DFT results

Crystal, Case, Theory, Remark, Result
reaction Al(N(CH3)2)2(Cp)* → Al(N(CH3)2)(Cp)* + N(CH3)2* on Al-terminated D023-ZrAl3(110), -, harmonic transition-state theory on optB88-vdW//rev-vdW-DF2, the same calculation in rev-vdW-DF2 missed its lab check on barriers, "log10 of the rate constant of the forward reaction in s⁻¹ at 200 °C 8.5; log10 of the rate constant of the forward reaction in s⁻¹ at 300 °C 9.4; log10 of the rate constant of the forward reaction in s⁻¹ at 400 °C 10.0; log10(k_rev/s⁻¹) at 300 °C, per site at unit coverages 3.6; reactive sticking coefficient at 300 °C (log10) 0.0"
"InAs (110) surface, otherwise clean", "reaction C2H5* → C2H5(g) (desorption of a radical) at a surface In atom, next to an unterminated As atom, 1.57 nm² supercell", HSE06-D3(BJ)//r2SCAN+rVV10, not checked against measurements, reaction energy for desorption 0.94 eV